Calculations on Ge on the Pt site (next to 10 Pt and 2 V) in VPt₈ [No. 139] (1 out of 24) with PBEsol yield a substitutional energy of -0.4 eV.
With LDA, we obtain for La on the Sr site in SrRh₂As₂ [No. 14] (1 out of 8) (remark: doubtful: it includes the strain energy of another functional's geometry) a substitutional energy of -0.3 eV.
Calculations on Cl on the S site in Y₂S₂Se [No. 71] (1 out of 14) with LDA (remark: doubtful: it includes the strain energy of another functional's geometry) yield a substitutional energy of 0.1 eV.
With r2SCAN+SOC, we obtain for Cl substituting for S (next to 1 Cu and 2 Pt) in CuPtBiS3 [P212121] (1 in 24) (remark: doubtful: it includes the strain energy of another functional's geometry) a substitutional energy of 0.6 eV.
Calculations on Ga on the Ca site in cubic pyrochlore calcium pyrotantalate (1 out of 8) with r2SCAN yield a substitutional energy of 4.9 eV.
Calculations on As on the Al site in NiAs-type aluminum phosphide [No. 194] (1 out of 18) with r2SCAN yield a substitutional energy of 1.9 eV.
Calculations on Sr on the La site (11-fold site) in La₅Ni₅Cu₂ [No. 12] (1 out of 15) with PET-MAD-S 1.6 (machine-learned potential) yield a substitutional energy of 0.8 eV.
Calculations on vanadium on the Ti site (14-fold site) in Ti₁₀Sn₇ [No. 162] (1 out of 20) with PBEsol yield a substitutional energy of 0.7 eV.
Calculations on Ta substituting for V in Hf2VN3 [P-3m1] (1 in 4) with r2SCAN+SOC (remark: doubtful: it includes the strain energy of another functional's geometry) yield a substitutional energy of 0.1 eV.
With BEEF-vdW, we obtain for Ti on the Zr site (next to 2 C and 4 N) in Hf₃Zr₃CN₃ [No. 1] (1 out of 9) (remark: doubtful: it includes the strain energy of another functional's geometry) a substitutional energy of 0.5 eV.
With PBEsol, we obtain for Sn on the Al site (site 1 of 2) in TiNbAl₂ [No. 119] (1 out of 18) a substitutional energy of 0.2 eV.
Calculations on Sb on the Se site in CuAlSeTe [No. 24] (1 out of 8) with PBEsol+D3 (remark: doubtful: it includes the strain energy of another functional's geometry) yield a substitutional energy of 1.8 eV.
With MACE-MPA-0 (machine-learned potential), we obtain for As on the Te site (site 4 of 4) in Ge₈SSe₃Te₄ [No. 6] (1 out of 8) (remark: doubtful: it includes the strain energy of another functional's geometry) a substitutional energy of 0.6 eV.
Calculations on Ge substituting for As (6-fold site) in Zn4As2Se [Cmcm] (1 in 8) with TM (remark: doubtful: it includes the strain energy of another functional's geometry) yield a substitutional energy of 1.2 eV.
Calculations on Se on the Sb site (site 2 of 2) in GaAlPSb [No. 6] (1 out of 8) with r2SCAN yield a substitutional energy of 0.0 eV.
With PBEsol, we obtain for P on the Si site (site 1 of 7) in Sn₄Ge₅Si₇ [No. 8] (1 out of 14) a substitutional energy of 0.2 eV.
With r2SCAN+rVV10, we obtain for Mn on the Mg site (site 6 of 6) in Mg₄YCu [No. 65] (1 out of 32) (remark: doubtful: it includes the strain energy of another functional's geometry) a substitutional energy of 0.4 eV.
With LDA, we obtain for Sn substituting for C in Si4CGe3 [P3m1] (1 in 4) (remark: doubtful: it includes the strain energy of another functional's geometry) a substitutional energy of -2.8 eV.
With r2SCAN, we obtain for Sb on the As site (next to 4 Y and 2 Zr) in Y₃ZrAs₄ [No. 65] (1 out of 16) a substitutional energy of 1.2 eV.
Calculations on Sn substituting for Mg in MgRuIrGe [F-43m] (1 in 8) with optB88-vdW (remark: doubtful: it includes the strain energy of another functional's geometry) yield a substitutional energy of 1.2 eV.
Calculations on Bi on the S site (next to 6 Mg) in Mg₆CdZnS₈ [No. 123] (1 out of 16) with MACE-MPA-0 (machine-learned potential) yield a substitutional energy of 4.0 eV.
Calculations on I on the S site (site 4 of 4) in Cd₅ZnS₆ [No. 146] (1 out of 12) with PBEsol yield a substitutional energy of 1.4 eV.
Calculations on Cu substituting for Ca in CaF2 [Fm-3m] (1 in 8) with PBEsol yield a substitutional energy of 8.4 eV.
With PBEsol, we obtain for Zr substituting for Sr in SrRuO3 [I4/mcm] (1 in 8) (remark: doubtful) a substitutional energy of -0.6 eV.